Compound	Space group	Case	Functional	Remark	Result
La1.5Bi0.5Sn2O7	#227	random mixed crystal	HSE06	-	calculated band gap 4.3 eV
YB3O6	#72	oxygen vacancy defect, on the crystallographic 16k site with (x, y, z) = (0.15, 0.4, 0.15)	r2SCAN with HSE06 band edges	-	transition level (+2/0) above Ev 3.42 eV; transition level (+2/0) below Ec 3.51 eV; acceptor level (0/-1) above Ev 5.99 eV; acceptor level (0/-1) below Ec 0.94 eV; double acceptor level (-1/-2) above Ev 6.36 eV; double acceptor level (-1/-2) below Ec 0.57 eV
MgCdTeSe	R3m	Te vacancy	DD-RSH-CAM	further charges may be stable	transition level (+2/0) above Ev 0.79 eV; transition level (+2/0) below Ec 1.56 eV; transition level (0/-2) above Ev 2.28 eV; transition level (0/-2) below Ec 0.07 eV
Ta0.733W0.267B	#63	random mixed crystal	r2SCAN	-	atomic volume 11 Å³ per atom